{"formula": "trigonal Ga2Al4N3P3", "sg": "P3m1, trigonal", "xc": "r2SCAN+D3(BJ)", "theoretical E_LUMO − E_HOMO [eV]": 0.000}
{"formula": "tetragonal scheelite BiVO4", "case": "point defect Ir_V, 1 in 4", "xc": "vdW-DF", "theoretical E_LUMO − E_HOMO [eV]": 0.000}
{"formula": "rhombohedral PbSnS2", "sg": "R-3m, rhombohedral", "case": "point defect Ga_Sn, 1 in 8", "xc": "r2SCAN-L", "theoretical E_LUMO − E_HOMO [eV]": 0.000}
{"formula": "triclinic In5AlAs4Sb2", "sg": "P1, triclinic", "case": "point defect Cu_i^0, 24-atom cell", "xc": "mBEEF", "theoretical E_LUMO − E_HOMO [eV]": 0.000}